DFT results

| formula | space group | theory | remark | energy of formation [eV per atom] |
|---|---|---|---|---|
| cubic LiZrCu₄ intermetallic | F4̄3m | HSE | doubtful: it includes the strain energy of another functional's geometry | -0.05 |
| tetragonal InGa₂BSb₄ | P4̄m2 | r²SCAN | - | 0.05 |
| orthorhombic WPd₂Cu intermetallic | Fmmm | r²SCAN | - | 0.13 |
| orthorhombic MnCo₄Al₂Cd intermetallic | Pmmm | r2SCAN+rVV10 | doubtful: it includes the strain energy of another functional's geometry | -0.14 |